When IrMgSi2 in Cmcm, #63 is calculated with r²SCAN, the abs. cross section per particle volume (small sphere in water, 400–700 nm) is 11 μm²/μm³ and the abs. cross section per particle volume (small sphere in water, 700–1350 nm) is 7.7 μm²/μm³. When Cu4Sc3Ge2Si2 in Immm, #71 is calculated with r²SCAN, the atomic volume is 15.2 Å^3/atom. When AlSc4C2Sb in P-6m2, #187 is calculated with r²SCAN, the ⟨V_Bader⟩(Sc) is 10.9 Å³, the ⟨V_Bader⟩(Al) is 31.7 Å³, the ⟨V_Bader⟩(C) is 17.9 Å³ and the ⟨V_Bader⟩(Sb) is 31.5 Å³. When BiAg2Ba5 in I4/mcm, #140 is calculated with r²SCAN, the density of states at the Fermi level with spin-orbit coupling is 0.56 per eV per atom.